According to r2SCAN, Pr3Cu4Sn4 [Immm] has a density of 7.84 g/cm³, an energy above competing phases of -15 meV/atom and a states at Fermi level of 0.21 per eV per atom.
At the r2SCAN+rVV10 level, La2SnAs [R-3m] shows a density of 6.12 g/cm³, an energy above competing phases of 121 meV/atom, a cohesive energy of 5.01 eV/atom and a states at Fermi level of 0.46 per eV per atom.